Crystal  Case  Functional  Remark  Voronoi volume of the N solute [Å³]
interstitial N at the coincidence interface of tetragonal MoSi2(110) with β-Si3N4(0001)  most stable site, one solute atom per 0.53 nm², matched at 3:1 surface cells, rotated by 29.9°, Si3N4 strained by 3.1% and 2.8%  DFT-r2SCAN  an idealized interface, with no sites tried inside the Si3N4  9.8